First-principles data

crystal & symmetry & case & method & result \\
\hline
SnCdSSe & Pm, monoclinic & on the lattice of SnGeSSe & rev-vdW-DF2 & N(E) within ~0.2 eV of E$_{F}$ 0.070 states/eV per atom \\
Ta$_{5}$Ni & P4/mmm, tetragonal & - & SCAN & N(E) within ~0.2 eV of E$_{F}$ 1.129 states/eV per atom \\
Rh6PtCu & C2/m & - & DFT (PBEsol) & N(E) within ~0.2 eV of E$_{F}$ 1.232 states/eV per atom \\
antiperovskite FeCo$_{3}$N & - & +2.4% uniaxial strain along [110], other dimensions held & hybrid DFT (HSE06) & N(E) within ~0.2 eV of E$_{F}$ 0.114 states/eV per atom; spin polarisation in the vicinity of the Fermi level -45.25 %; maximum local spin moment 3.409 μB \\